Calculated properties

At the r²SCAN+U level, BaFe2(P2O7)2 (space group C2/c) shows an energy above hull of 8 meV/atom and a density of 3.76 g/cm³.